SevenNet-l3i5 (machine-learned potential) predicts that PbTl2Se2O8 (R-3m) has a wavenumber of the lowest-lying optical phonon at the Brillouin zone centre (negative if imaginary) of -40.71 cm^-1. DFT-r2SCAN gives merenskyite (PdTe$_{2}$) (under uniaxial strain of +2% in the [11-20] direction) a wavenumber of the lowest-lying optical phonon at the Brillouin zone centre (negative if imaginary) of 68.74 cm^-1. DFT-r2SCAN predicts that Zr$_{4}$AgCu (P4/mmm) has a wavenumber of the lowest-lying optical phonon at the Brillouin zone centre (negative if imaginary) of 76.36 cm^-1. MACE-MPA-0 (machine-learned potential) gives TaAs (I4$_{1}$md) ([001], [110] shear strain component = +3%) a wavenumber of the lowest-lying optical phonon at the Brillouin zone centre (negative if imaginary) of 110.9 cm^-1. MACE-MPA-0 (machine-learned potential) predicts that HfS$_{2}$ (Pca2$_{1}$) has a wavenumber of the lowest-lying optical phonon at the Brillouin zone centre (negative if imaginary) of 53.14 cm^-1. DFT-r2SCAN gives Ba$_{3}$SrAg$_{4}$Se$_{6}$ (Cm) ((100)-plane biaxial strain: -0.5%) a wavenumber of the lowest-lying optical phonon at the Brillouin zone centre (negative if imaginary) of 37.01 cm^-1. DFT-r2SCAN predicts that Y$_{2}$Se$_{2}$Te (P-3m1) (lattice fixed to that of Y$_{2}$S$_{2}$Te) has a wavenumber of the lowest-lying optical phonon at the Brillouin zone centre (negative if imaginary) of 87.89 cm^-1. DFT-HSE06 predicts that HfTiMnAu (P4mm) has a wavenumber of the lowest-lying optical phonon at the Brillouin zone centre (negative if imaginary) of 91.89 cm^-1. rVV10 predicts that SnZnSe$_{2}$ (R3m) (at 2 GPa) has a wavenumber of the lowest-lying optical phonon at the Brillouin zone centre (negative if imaginary) of 34.96 cm^-1. DFT-r2SCAN gives Ti$_{3}$Ir$_{2}$Pt (P4/mmm) ((001)-plane biaxial strain: -1.2%) a wavenumber of the lowest-lying optical phonon at the Brillouin zone centre (negative if imaginary) of 65.25 cm^-1. PET-OMAD-S (machine-learned potential) predicts that Sr2Zn2Sb2O (P63/mmc) has a wavenumber of the lowest-lying optical phonon at the Brillouin zone centre (negative if imaginary) of 39.22 cm^-1, an isotropic average of the lattice thermal conductivity tensor at 300 K of 2.623 W/mK, a phonon thermal conductivity κ$_{ph}$ in the plane normal to c at 300 K of 2.640 W/mK, a c-axis lattice thermal conductivity at 300 K of 2.589 W/mK and a mean κ$_{lat}$ of the monoisotopic crystal at T = 300 K of 2.641 W/mK. DFT-HSE06 gives Mn (R-3m) (at 10 GPa) a wavenumber of the lowest-lying optical phonon at the Brillouin zone centre (negative if imaginary) of 43.14 cm^-1.